crystal	space group	case	method	remark	energy of formation [eV]
Y2PdGa	No. 11	neutral Y monovacancy (VY) (next to 4 Ga and 3 Pd), 32-atom supercell, elemental reference states	PET-OMat-S (machine-learned potential)	-	2.65
Sn6Ge9Si	No. 8	neutral Ge monovacancy (VGe) (site 9 of 9), 32-atom supercell, elemental reference states	r2SCAN	doubtful: a label or description may not fit the structure that was computed	1.92
Pd2Au5Ag	No. 55	neutral Pd monovacancy (VPd), 32-atom supercell, elemental reference states	PBEsol	-	1.00
Sr2Rh3PdGe4	No. 115	neutral H interstitial defect (H_i), 30-atom supercell, elemental reference states	rev-vdW-DF2	doubtful: it includes the strain energy of another functional's geometry	0.27
SnSi6C	No. 156	neutral C on the Si site (CSi) (site 2 of 6), 32-atom supercell, elemental reference states	PET-MAD-S 1.6 (machine-learned potential)	-	1.24
Fe5CoGe6	P2/m	neutral Fe vacancy (site 2 of 4), 24-atom cell, from the pure elements	r2SCAN	doubtful: the cell may not be fully relaxed	0.21
Sr2CuSi	No. 160	neutral H interstitial defect (H_i), 28-atom supercell, elemental reference states	OFR2	doubtful: it includes the strain energy of another functional's geometry	-0.41
La9ScSn2	P4/mmm	neutral La vacancy (site 1 of 4), 24-atom cell, from the pure elements	HSE06	doubtful: it includes the strain energy of another functional's geometry	0.83
trigonal BaSi2	P-3m1	neutral H interstitial, 27-atom cell, Ba-rich	AM05	doubtful: it includes the strain energy of another functional's geometry	-0.15
Fe2Co3	No. 139	neutral Fe monovacancy (VFe), supercell of 25 atoms, under iron-rich conditions	r2SCAN	doubtful: it includes the strain energy of another functional's geometry	2.51
MgRhNiIn	No. 216	neutral In on the Ni site (InNi), 32-atom supercell, elemental reference states	r2SCAN	-	1.30
Ga5AlN3P3	Cm	neutral P vacancy (site 1 of 3), 36-atom cell, from the pure elements	BEEF-vdW	doubtful: it includes the strain energy of another functional's geometry	2.10
Cs3YF6	No. 2	neutral Kr interstitial defect (Kr_i), 30-atom supercell, elemental reference states	r2SCAN	-	1.21
Ba2SeH2	P-3m1	neutral H interstitial, 30-atom cell, from the pure elements	vdW-DF-C09	doubtful: it includes the strain energy of another functional's geometry	1.32
Hf4TiS10	No. 164	neutral S monovacancy (VS) (site 2 of 5), 45-atom supercell, elemental reference states	HSE06+D3(BJ)	doubtful: it includes the strain energy of another functional's geometry	2.15
LaY2ScP4	No. 10	neutral Sc monovacancy (VSc), 32-atom supercell, elemental reference states	PBEsol	-	6.66